When TaCs2Cl6(111) surface (Fm-3m, cubic) (18.4 Å thick) is calculated with PET-OMat-S (machine-learned potential), the surface energy per unit area is 0.05 J/m^2.

We ran r2SCAN on TaHf3Si8 (C222, orthorhombic) and found that its a-axis length is 8.512 Å, its cell length b is 8.788 Å and its unit cell dimension c is 4.982 Å.

We ran PBEsol on the Br_{S} defect in wurtzite CdS (1 in every 24 substituted) and found that its substitutional energy is 0.73 eV.

We ran PBE on the Vac_{Co}⁰ defect in Co4YLu (F-43m, cubic) (24-site supercell, all Δμ = 0 relative to the elemental phases) and found that its energy of formation is 1.85 eV.

We ran HSE06 on TaCrO4(100) surface (Pmn21, orthorhombic) (9.1 Å thick) and found that its electron affinity is 3.87 eV.

When a neutral Zr vacancy in ZrAs2 (Pnma) (24-atom cell) is calculated with PBE, the average DOS within approximately ±0.4 eV of the Fermi level is 0.334 states/eV per atom.

We ran PBEsol on the P_{Ga}⁰ defect (next to 3 As and 1 P) in AlGa3P2As2 (R3m, rhombohedral) (32-atom supercell) and found that its average outward breathing displacement of the defect's nearest neighbours is 0.006 Å and its maximum host-atom displacement is 0.095 Å.

We ran LDA on the Bi_{Ge} defect (next to 2 S and 1 Se) in a sheet of Ge2SSe (1 in every 16 substituted) (remark: doubtful) and found that its work function φ is 3.79 eV.

We ran r2SCAN on the F_{i}⁰ defect in Zn2CdMgS4 (P3m1, trigonal) (+1.5% biaxial (0001) strain, 32-atom supercell, elemental reference states) (remark: doubtful: it includes the strain energy of another functional's geometry) and found that its energy of formation is -1.92 eV.

When CuCoSbAs (P3m1, trigonal) is calculated with PBEsol (remark: without LO-TO splitting), the ω_max(Γ) is 259 cm-1.

We ran PBE+D3(BJ) on W2MoS3Se3 (Cm) (remark: doubtful) and found that its effective mass of electrons is 0.55 m_0.

When a film, in (10-10) orientation, of ZnO (~11 Å thick, outermost Zn replaced by Cu) is calculated with WC, the average DOS within approximately ±0.2 eV of the Fermi level is 0.404 states/eV per atom and the max. atomic spin moment m_s is 0.001 Bohr magnetons.

We ran PBE on HgCd3S2Se2(010) surface (Cm, monoclinic) (6.5 Å thick) and found that its mean nearest-neighbour distance is 2.554 Å, its slab thickness d between the centres of the outermost atoms is 4.775 Å and its shortest interatomic distance is 2.476 Å.

When the In_{Ge} defect in ThGeSe (I4/mmm, tetragonal) (1 in every 10 substituted) is calculated with PBEsol (remark: doubtful), the substitutional energy is 0.92 eV.

We ran PBE on a freestanding sheet of Mo3WS8 (Cm, monoclinic) (2-layer slab) (remark: doubtful) and found that its IP is 5.32 eV.

When the Zn_{Ag} defect in chalcopyrite InAgS2 (Zn doping level: 12.5%) is calculated with r2SCAN, the a-axis length is 5.848 Å, the unit cell dimension c is 11.47 Å, the average bond length at the dopant site (4 nearest neighbors) is 2.388 Å and the per-atom volume change ΔV/V_0 is -0.259 %.